Calculated properties

monoclinic ZnBeS$_2$ (space group No. 8) by HSE06 hybrid DFT => calculated band gap 3.89 eV
(11$\bar{2}$0)-oriented rhombohedral CuNiBa$_2$ surface (space group No. 160), film thickness 8.6 Å by DFT (PBEsol) => density of states within about 0.2 eV of the Fermi level 0.886 states/eV per atom
triclinic MgGe$_2$I$_6$ (space group No. 2), neutral Mg interstitial, 36 atoms/cell by HSE12 => calculated widest gap near the Fermi level 2.352 eV, calculated gap between filled and empty levels 2.352 eV
(0 1 0)-oriented orthorhombic NiLa$_3$Si$_3$ surface (space group No. 44), film thickness 10.8 Å by r2SCAN meta-GGA => surface energy 1.40 J/m2
Ti3Cr2C2N3 (space group R-3m), neutral N vacancy (next to 6 Ti), 40-atom cell, from the pure elements by DFT (PBEsol) => formation energy 2.97 eV
monoclinic Hf$_3$Ge$_3$N$_8$ (space group No. 5), Ga-on-Ge substitution (site 1 of 2), 1/6 substitution by HSE06 hybrid DFT => calculated widest gap near the Fermi level 2.419 eV, calculated gap between filled and empty levels 0.309 eV, net spin moment of the cell 1 μB, largest spin moment on one atom 0.257 μB
PtAuAgZn (space group P4mm), (110) surface, 8.1 Å film by HSEsol+SOC => calculated band gap 0.00 eV
(1 0 1)-oriented tetragonal Al$_3$Ni$_2$Pd surface (space group No. 123), film thickness 11.1 Å by r2SCAN meta-GGA => mean distance to the nearest neighbour 2.459 Å, distance between the film's outermost nuclei 9.950 Å, shortest distance between two atoms 2.349 Å
orthorhombic IrBaAs$_2$ (space group No. 63) by HSE12 => density of states within about 0.2 eV of the Fermi level 0.275 states/eV per atom
tetragonal In$_3$ZnSr$_4$ (space group No. 123) by r²SCAN+D4 => density of states within about 0.2 eV of the Fermi level 0.628 states/eV per atom
orthorhombic LaCN$_2$F (space group No. 63), Ti-on-La substitution, 1/6 substitution by r2SCAN meta-GGA => net spin moment of the cell 1 μB, largest spin moment on one atom 0.850 μB
hexagonal RuZr$_6$TeSe (space group No. 174) by HSE06 hybrid DFT => calculated band gap 0.00 eV
LiBeAs (space group P63mc), (11-20) surface, 5.8 Å film by EV93 => ionization potential 4.13 eV
monoclinic GaInPAs (space group No. 3), Cd-on-In substitution (site 1 of 2), 1/6 substitution by r²SCAN+rVV10 (remark: doubtful: it includes the strain energy of another functional's geometry) => substitution energy 1.07 eV
monoclinic Al$_2$Ga$_2$AsSb$_3$ (space group No. 8) by HSE06 hybrid DFT => lattice constant a 14.15 Å, lattice constant b 4.268 Å, lattice constant c 7.392 Å, density 4.788 g/cm³, mean distance to the nearest neighbour 2.563 Å, β of the conventional cell 100.1 °
CsRbHgF6 (cesium rubidium mercury fluoride) (space group P3m1, trigonal), point defect O_i^0, 27-atom host supercell by r2SCAN meta-GGA => largest shift of a host atom 0.566 Å